Computed values

crystal & space group & method & S-wave velocity of the polycrystalline material [km/s] & Debye temperature derived from elastic moduli [K] \\
\hline
Pb4HfZrTi2O12 & I4mm & SevenNet-l3i5 (machine-learned potential) & 2.103 & 290.1 \\
Fe$_{3}$NiO$_{4}$ & No. 221 & SevenNet-l3i5 (machine-learned potential) & 2.554 & 392.9 \\
Sr$_{2}$Pd$_{3}$Pt & No. 166 & PET-OMat-S (machine-learned potential) & 1.941 & 235.8 \\
La$_{2}$Zn$_{6}$SnGe$_{2}$ & No. 38 & PET-OMat-S (machine-learned potential) & 2.275 & 274.9 \\
Na2Ga2SiGe3O12 & P1 & MACE-MPA-0 (machine-learned potential) & 3.363 & 491.0 \\
In$_{3}$GaP$_{4}$ & No. 215 & PBEsol+D3 & 2.726 & 315.8 \\
LuSiGeNbO$_{8}$ & No. 119 & DFT-r2SCAN & 3.992 & 592.6 \\
Pt$_{6}$SiGe$_{3}$ & No. 12 & MACE-MPA-0 (machine-learned potential) & 1.919 & 255.1 \\